formula	symmetry	case	method	remark	substitution energy E_sub [eV]
GeSi2	No. 53	aluminum at the silicon position (Al_Si) (next to 4 Si), 1 out of 16	HSE	doubtful: it includes the strain energy of another functional's geometry	1.0